| formula | case | theory | remark | transition-state level on the energy profile, with the gas-phase reactant as zero [eV] |
|---|---|---|---|---|
| bond scission CH₃CH₂I(a) → C₂H₅(a) + I(a) on Ru(0001) with an ethylbenzene adlayer of 1.3 molecules/nm² | 1.59 nm² cell, PhEt: ethylbenzene | rev-vdW-DF2 | this method missed its lab check on clean surfaces' barriers; any barrier to entering the layer is left out | -0.85 |
| reaction Rh(acac)(cod)* → Rh(CH3C(O)CHC(CH2)O)(cod)* + H* on Rh(211) precovered with 7.9 O per nm² | 1.78 nm² cell, acac: acetylacetonate, cod: 1,5-cyclooctadiene | optB88-vdW//rev-vdW-DF2 | the same calculation in rev-vdW-DF2 missed its lab check on clean surfaces' barriers | -0.54 |